First-principles data

A neutral beryllium monovacancy in BeO (#223) (48-atom supercell, O-rich conditions) was studied in PBEsol+D3(BJ) (remark: doubtful: it includes the strain energy of another functional's geometry), where its E_f equals 2.8 eV.

Au substituting for Pd in L12 PdCu3 (Pm-3m) (1 in 8) was studied in r2SCAN+SOC, where its DOS near EF (about ±0.4 eV) equals 0.311 states/eV per atom.

Neutral copper at an interstitial site in Mn₂GeI₆ (#162) (27 atoms per supercell) was studied in rVV10 (remark: not the ground state), where its total spin moment ms of the cell equals 29 μB and its maximum spin magnetic moment on a single atom equals 4.489 μB.

The (1 0 0) surface plane of TiCoGeSi (#31) (5.7-Å-thick slab) was studied in r2SCAN+rVV10 (remark: doubtful: it includes the strain energy of another functional's geometry), where its specific surface energy equals 1.7 J/m2.

Within N12-SX, ordered Cd₀.₅Hg₀.₅Se₀.₇₅Te₀.₂₅ (#1) is found to have a theoretical maximum bandgap in the neighbourhood of the Fermi energy of 0.369 eV and a theoretical HOMO-LUMO gap of 0.369 eV.

Mn₂VB₄ (#1) was studied in SevenNet-0 (machine-learned potential), where its compression modulus equals 211 GPa.

Within r2SCAN, a rhodium substitutional on cadmium in ilmenite CdSnO₃ (#148) (1 in every 8 substituted) is found to have a theoretical maximum bandgap in the neighbourhood of the Fermi energy of 0.947 eV and a theoretical HOMO-LUMO gap of 0.000 eV. When undoped CdSnO3 (ilmenite, R-3) is measured, the band gap is 3.07 eV.

A cadmium substitutional on silver in Ba₄AgIn (#123) (1 in every 4 substituted) was studied in HSE06, where its DOS near EF (about ±0.4 eV) equals 0.888 states/eV per atom.

A bismuth substitutional on scandium in BaScO₃ (#221) (1 in every 8 substituted) was studied in r2SCAN, where its DOS near EF (about ±0.4 eV) equals 0.862 states/eV per atom.

Within HISS, a palladium substitutional on ruthenium in YRuIrSi₂ (#119) (20% Pd-doped) is found to have a DOS near EF (about ±0.4 eV) of 0.238 states/eV per atom.

Sc substituting for Ca (site 1 of 2) in Ca2ZnTeO6 (R3) (1 in 6) was studied in r2SCAN (remark: doubtful: it includes the strain energy of another functional's geometry), where its substitution energy E_sub equals 0.0 eV.

Neutral antisite molybdenum on the tantalum sublattice in TaW₅Mo₂ (#139) (32 atoms per supercell) was studied in r2SCAN, where its mean radial shift ⟨Δr⟩ of the defect's first neighbours (negative if inward) equals -0.022 Å and its displacement d_max of the most displaced host atom equals 0.022 Å.

The (0 1 0) surface plane of Ca₅Ag (#12) (7.7-Å-thick slab) was studied in HSE06, where its DOS near EF (about ±0.2 eV) equals 0.776 states/eV per atom.

The (11-20) surface plane of NiCu₃ (#187) (5.0-Å-thick slab) was studied in PBEsol, where its DOS near EF (about ±0.2 eV) equals 0.730 states/eV per atom, its degree of spin polarisation around EF equals -44.12 % and its maximum spin magnetic moment on a single atom equals 0.459 μB.

A (010) film of KCNS (about 13 Å thick) was studied in PBEsol, where its conduction band minimum below the vacuum level equals 1.9 eV.

A chlorine substitutional on nitrogen in Ba₂CoAgN (#123) (1 in every 6 substituted) was studied in r2SCAN, where its lattice constant a equals 5.837 Å, its unit-cell edge length c equals 3.648 Å, its average bond length at the dopant site (2 nearest neighbors) equals 2.207 Å and its volume change per atom equals 4.859 %.